Computed values

GGA-PBEsol predicts that In3NAsSb (space group #156) (-1% [1-100] uniaxial strain) (remark: doubtful) has a Drude ħω_p (rms average over x, y and z) of 2.182 eV. r²SCAN gives L12 Ni3Sn (space group Pm-3m) (remark: doubtful: two programs disagree under PBEsol) a Drude ħω_p (rms average over x, y and z) of 1.680 eV. GGA-PBEsol gives SrAl5 (space group #216) (at the lattice parameters of SrMg5) a Drude ħω_p (rms average over x, y and z) of 6.421 eV and a ρ_0λ averaged over transport directions of 9.476 10⁻¹⁶ Ω m². GGA-PBEsol predicts that Ge3Te (space group #123) has a Drude ħω_p (rms average over x, y and z) of 7.981 eV, a Drude plasma frequency for light polarized in the basal plane of 7.654 eV, a ħω_p,c of 8.597 eV, a ρ_0λ averaged over transport directions of 10.07 10⁻¹⁶ Ω m², a basal-plane ρλ of 10.76 10⁻¹⁶ Ω m² and a ρλ along the c-axis of 8.925 10⁻¹⁶ Ω m².